Simulation summary

tetragonal (P42/nmc) HfO2 with Ba on 3.12% of the cation sites and Nb on 6.25% of the cation sites, stress-free, one quasi-random Hf29Nb2BaO64 cell by LDA (remark: not checked against measurements; the tetragonal cell is distorted, and is tetragonal only on average) → calculated band-gap energy (counting any defect levels) 3.3 eV